Computed values

LAK on r2SCAN geometries gives an In atom (bonded to 5 O; 3.63 Å from the defect) at interstitial H (charge -1; as H on metal; nearest metals Zn at 1.7 Å, Zn at 1.8 Å, Ga at 3.3 Å, In at 3.5 Å and In at 3.6 Å) in a-InGaZnO$_{4}$ (low density, 5.24 g/cc) (remark: such values missed their lab check, which had only other elements; a learned potential made the glass; usually not the lowest form at this charge; includes a lasting rearrangement of the glass) a quadrupole coupling C_Q of ¹¹⁵In of -333 MHz.